First-principles data

Q: What does WC give for Sn₃As₂ (Pn3̄m, #224) (at p = 1 GPa) (remark: doubtful: the k-mesh, or the interpolation on it, may be too coarse)?
A: The density of states within about 0.2 eV of the Fermi energy is 0.277 states/eV per atom.

Q: What does DFT-LDA give for MoWP₂Br₂ (P6̄m2, #187) (at p = 2 GPa)?
A: The density of states within about 0.2 eV of the Fermi energy is 0.845 states/eV per atom.

Task: estimate the GGA-PBEsol result for GaBAsSb (R3m, #160) (at p = 1 GPa).
Answer: density of states within about 0.2 eV of the Fermi energy 0.342 states/eV per atom

Q: What does GGA-PBEsol give for WV3Si2Ge2 (Pm) (+4.5% shear strain between [010] and [100])?
A: The density of states within about 0.2 eV of the Fermi energy is 0.645 states/eV per atom, the energy difference ΔE with respect to the unstrained lattice is 0.527 meV per atom and the shearing stress (τ) is 0.353 GPa.

Task: estimate the GGA-PBEsol result for NbTiSi₄ (Amm2, #38) (-1.5% [001] uniaxial strain).
Answer: density of states within about 0.2 eV of the Fermi energy 0.407 states/eV per atom, energy difference ΔE with respect to the unstrained lattice 1.940 meV per atom and uniaxial stress (tension positive) -2.803 GPa

Task: estimate the GGA-PBEsol result for CoNiSi2 (Pmn21) (-1% biaxial strain in the (001) plane).
Answer: density of states within about 0.2 eV of the Fermi energy 0.338 states/eV per atom, energy difference ΔE with respect to the unstrained lattice 2.589 meV per atom and half-trace of the in-plane stress tensor (compression negative) -3.549 GPa

Task: estimate the vdW-DF2 result for CdPbSe₂ (P6̄m2, #187) (keeping the PbZnSe₂ lattice).
Answer: density of states within about 0.2 eV of the Fermi energy 0.411 states/eV per atom

Q: What does RPBE give for TaCoMo (P3m1)?
A: The density of states within about 0.2 eV of the Fermi energy is 1.025 states/eV per atom, the mean Fermi velocity ⟨vF⟩ is 3.353 10⁵ m/s, the degree of spin polarisation around EF is -2.59 % and the largest local magnetic moment (spin contribution) is 1.618 μ_B.

Task: estimate the r²SCAN result for Cu₃Ni₂ (C2/m, #12) (remark: doubtful: the average over energy may be far from the value at the Fermi level itself, and can even change the other way).
Answer: density of states within about 0.2 eV of the Fermi energy 0.729 states/eV per atom

Task: estimate the GGA-PBEsol result for Sn₄CuAu₃ (P2/m, #10).
Answer: density of states within about 0.2 eV of the Fermi energy 0.353 states/eV per atom

Task: estimate the WC result for CuMgO₂ (P6̄m2, #187).
Answer: density of states within about 0.2 eV of the Fermi energy 0.462 states/eV per atom and mean Fermi velocity ⟨vF⟩ 2.900 10⁵ m/s

Task: estimate the GGA-PBE result for TiZrN2 (P-6m2) (+3% biaxial strain in the (10-10) plane).
Answer: density of states within about 0.2 eV of the Fermi energy 0.317 states/eV per atom, mean Fermi velocity ⟨vF⟩ 4.911 10⁵ m/s, energy difference ΔE with respect to the unstrained lattice 32.27 meV per atom and half-trace of the in-plane stress tensor (compression negative) 14.55 GPa

Q: What does GGA-PBEsol give for V₂Ta₂CN₃ (C2/m, #12)?
A: The density of states within about 0.2 eV of the Fermi energy is 0.442 states/eV per atom.

Q: What does WC give for SnRuPb₂O₆ (C2/m, #12)?
A: The density of states within about 0.2 eV of the Fermi energy is 0.446 states/eV per atom, the degree of spin polarisation around EF is -93.88 % and the largest local magnetic moment (spin contribution) is 1.292 μ_B.

Q: What does GGA-PBEsol give for NiPtFe (P3m1, #156) (keeping the FeCoNi lattice) (remark: doubtful)?
A: The density of states within about 0.2 eV of the Fermi energy is 0.938 states/eV per atom, the mean Fermi velocity ⟨vF⟩ is 3.746 10⁵ m/s and the degree of spin polarisation around EF is -16.23 %.

Task: estimate the AM05 result for Ni₂Pd (Immm, #71).
Answer: density of states within about 0.2 eV of the Fermi energy 1.748 states/eV per atom, mean Fermi velocity ⟨vF⟩ 2.275 10⁵ m/s, degree of spin polarisation around EF -82.24 % and largest local magnetic moment (spin contribution) 0.748 μ_B

Q: What does DFT-LDA give for ZnTlPt₂ (P4/mmm, #123) (keeping the Pt₂CdZn lattice)?
A: The density of states within about 0.2 eV of the Fermi energy is 0.383 states/eV per atom and the mean Fermi velocity ⟨vF⟩ is 6.039 10⁵ m/s.

Task: estimate the GGA-PBEsol result for ZnSnAsSb (R3m) (+2% uniaxial strain along [1-100]) (remark: doubtful).
Answer: density of states within about 0.2 eV of the Fermi energy 0.054 states/eV per atom

Task: estimate the GGA-PBE result for CuCo₂ (I4/mcm, #140) (at p = 12 GPa).
Answer: density of states within about 0.2 eV of the Fermi energy 1.079 states/eV per atom, degree of spin polarisation around EF -70.93 % and largest local magnetic moment (spin contribution) 1.650 μ_B

Q: What does GGA-PBEsol give for NbTaC (P3m1, #156) (+2% [11̄00] uniaxial strain)?
A: The density of states within about 0.2 eV of the Fermi energy is 0.323 states/eV per atom, the mean Fermi velocity ⟨vF⟩ is 3.173 10⁵ m/s, the energy difference ΔE with respect to the unstrained lattice is 5.857 meV per atom and the uniaxial stress (tension positive) is 6.887 GPa.

Q: What does GGA-PBEsol give for ordered W₀.₅Mo₀.₅C (Pmm2, #25)?
A: The density of states within about 0.2 eV of the Fermi energy is 0.185 states/eV per atom and the mean Fermi velocity ⟨vF⟩ is 5.113 10⁵ m/s.

Task: estimate the GGA-PBEsol result for AlAg (P6̄m2, #187) (+1.6% [0001] uniaxial strain).
Answer: density of states within about 0.2 eV of the Fermi energy 0.263 states/eV per atom, mean Fermi velocity ⟨vF⟩ 9.788 10⁵ m/s and uniaxial stress (tension positive) 2.110 GPa

Q: What does DFT-LDA give for ZrCo₂Si₂ (I4/mmm, #139) (+2.25% shear deformation between [100] and [001])?
A: The density of states within about 0.2 eV of the Fermi energy is 0.520 states/eV per atom.

Task: estimate the GGA-PBE result for L12 Fe₃Pt.
Answer: density of states within about 0.2 eV of the Fermi energy 1.122 states/eV per atom, mean Fermi velocity ⟨vF⟩ 3.090 10⁵ m/s, degree of spin polarisation around EF -60.99 %, shear modulus (VRH average) 29.36 GPa, VRH-averaged elastic modulus E 83.39 GPa and elastic constant C11 185.2 GPa

Q: What does GGA-PBEsol give for NbTiZrN₃ (Imm2, #44) (ε_biax = -0.8% in the (001) plane)?
A: The density of states within about 0.2 eV of the Fermi energy is 0.394 states/eV per atom.

Q: What does DFT-LDA give for Sc3BBi (Pm-3m)?
A: The density of states within about 0.2 eV of the Fermi energy is 0.491 states/eV per atom, the shear modulus (VRH average) is 70.60 GPa, the VRH-averaged elastic modulus E is 167.6 GPa, the elastic constant C11 is 206.6 GPa, the elastic constant C12 is 30.64 GPa and the elastic constant C44 is 60.92 GPa.

Q: What does GGA-PBEsol give for Bi₃Au (P4/mmm, #123) (at p = 4 GPa)?
A: The density of states within about 0.2 eV of the Fermi energy is 0.448 states/eV per atom and the mean Fermi velocity ⟨vF⟩ is 11.21 10⁵ m/s.

Q: What does WC give for Ag (C2/m, #12)?
A: The density of states within about 0.2 eV of the Fermi energy is 0.274 states/eV per atom and the mean Fermi velocity ⟨vF⟩ is 13.87 10⁵ m/s.

Q: What does RPBE give for Pt₃W (I4/mmm, #139)?
A: The density of states within about 0.2 eV of the Fermi energy is 0.710 states/eV per atom and the mean Fermi velocity ⟨vF⟩ is 4.104 10⁵ m/s.

Q: What does PW91 give for Fe₂BiSbO₆ (Cm, #8) (ε_biax = +1% in the (100) plane) (remark: doubtful)?
A: The density of states within about 0.2 eV of the Fermi energy is 0.099 states/eV per atom and the degree of spin polarisation around EF is -10.51 %.

Task: estimate the GGA-PBEsol result for B2 AlSc (Pm3̄m, #221) (+2.4% biaxial strain in (001), no Poisson relaxation).
Answer: density of states within about 0.2 eV of the Fermi energy 0.441 states/eV per atom, mean Fermi velocity ⟨vF⟩ 4.490 10⁵ m/s, energy difference ΔE with respect to the unstrained lattice 10.29 meV per atom and half-trace of the in-plane stress tensor (compression negative) 3.647 GPa

Q: What does r²SCAN give for TaNbS5 (I4mm) (at 3 GPa)?
A: The density of states within about 0.2 eV of the Fermi energy is 0.383 states/eV per atom.